| Crystal | Case | Theory | Remark | Result |
|---|---|---|---|---|
| SiCl4 adsorbed on Si-terminated Mo3Si(110) precovered with 8.9 C per nm² | 1.35 nm² cell | r²SCAN+rVV10//rev-vdW-DF2 | the same calculation in rev-vdW-DF2 missed its lab check on clean surfaces; the surface itself rearranges; may include a further rebuilding of the surface | E_ads (negative if bound) -0.49 eV; weakening of adsorption relative to the clean surface (positive if weaker) -0.02 eV |
| amorphous phase of In-Ga-Zn-O with 2:3:1 cation stoichiometry | O atom (bonded to 2 In and 2 Ga; 3.83 Å from the defect) at interstitial H (charge +1; as a hydroxyl; nearest metals Ga at 2.4 Å, Ga at 2.6 Å, In at 2.7 Å, Ga at 2.8 Å and Ga at 3.0 Å) | r²SCAN | not checked against measurements; a learned potential made the glass; without the cell's charged background, about 0.2 eV higher per unit of positive charge; with the core hole its sign may differ | initial-state O 1s core-level binding energy shift relative to the O average in the defect-free film 0.23 eV; initial-state oxygen 1s core-electron binding energy minus that of the same atom without the defect 0.01 eV |
| Si–Ge scission in SiGe by F⁻(aq) with NH4⁺(aq) (cluster model: Si(GeH3)2(OH)-GeH3) | associative reaction path, 1 M etchant as a preformed complex, 3 added explicit waters | ωB97M-V/SMD//B3LYP-D4 | this method missed its lab check; the vibrations don't confirm a saddle | free energy of the Si–F bond-forming transition state TS1 relative to the isolated reactants at 25 °C 40.8 kJ/mol |
| amorphous In-Ga oxide (In:Ga = 1:2) | Ga atom (with a share of the trapped electrons; neighbours O at 1.87, 1.89 and 1.91 Å; nearest metal Ga at 2.53 Å; 2.46 Å from the defect) at interstitial H (charge -1; as a hydroxyl; nearest metals Ga at 2.5 Å, Ga at 2.6 Å, In at 2.6 Å, Ga at 2.8 Å and In at 2.8 Å) | r²SCAN | such values missed their lab check; a learned potential made the glass; metals trap two of the electrons, and in HSE06 such forms are almost never as stable as charge +1; includes a lasting rearrangement of the glass | C_Q(⁷¹Ga) -17.2 MHz; asymmetry ηQ of the quadrupole coupling tensor 0.46 |